DFT results

4H-SiC (P63mc), B on Si's site next to Mg on Si's site, 4H polytype, charge -2, spin 1/2, on the quasi-cubic site of Si and the quasi-cubic site of Si, about C1 symmetry, nucleus: C with 1 B at 1.67 Å, 2 Si at 1.87 to 1.88 Å and 1 Mg at 2.20 Å, with the most spin
functional: PBEsol on HSE06 geometries
isotropic ¹³C hyperfine coupling constant: 39.7 MHz
dipolar ¹³C hyperfine coupling constant T (A∥ = a_iso + 2T): 43.6 MHz
Voronoi spin population of the atom: 0.465 electrons

cubic carbon (No. 227), Be_C–Cᵢ center, charge -1, spin 1/2, about C1 symmetry, nucleus: C with 4 C at 1.48 to 1.56 Å, 2.05 Å from the atom with the most spin
functional: PBEsol on HSE06 geometries
remark: this charge is never the stable one
isotropic ¹³C hyperfine coupling constant: 47.3 MHz
dipolar ¹³C hyperfine coupling constant T (A∥ = a_iso + 2T): 3.23 MHz
Voronoi spin population of the atom: 0.034 electrons